Calculated properties

zinc-blende InP, Cu_{i}, 1×10²⁰ cm⁻³ of defects in the +1 charge state, neglecting phonon-carrier scattering by HSE06 (partly with r²SCAN force constants) + T-matrix and Boltzmann transport (remark: the same calculation in r2SCAN missed its lab check on dopants that give free carriers; the defect's scattering is probably a little low; rough, as it relaxed to another structure than r2SCAN's; that move may be an artifact of one k-point) => κL at 200 K 40.1 W/mK, κL at 400 K 21.7 W/mK, κL at 600 K 14.9 W/mK
4H-SiC (P63mc), Cu on C's site, 4H polytype, quasi-cubic (k) C site, neutral, 3 unpaired electrons, 1e20 defects/cm³, averaged over directions by r²SCAN + T-matrix and Boltzmann transport (remark: this method missed its lab check; leaves out scattering by the defect's spin or reorientation) => κL at 200 K 279 W/mK, κL at 400 K 128 W/mK, κL at 600 K 88.4 W/mK